Computed values

rhombohedral ScK2RbCl6 [No. 148], uniaxially strained by +1% along [11-20] by r²SCAN -> volume per atom 32.2 Å³ per atom
cubic Al4ZrHf [No. 216] by PET-MAD-S 1.6 (machine-learned potential) -> volume per atom 17.2 Å³ per atom
trigonal GaY2Sc3N6 [No. 156] by PET-MAD-S 1.6 (machine-learned potential) -> E_f -1.66 eV atom⁻¹
hexagonal MoP, +4.5% shear deformation between [0001] and [11-20] by GGA-PBEsol -> DOS within ~0.2 eV of EF 0.385 states/eV per atom, mean Fermi speed 6.251 10⁵ m/s, Drude plasma energy ħω_p averaged over directions 5.519 eV, (ρλ)_avg over directions 11.22 10⁻¹⁶ Ω m², strain energy Es 16.11 meV per atom, shear stress τ 8.137 GPa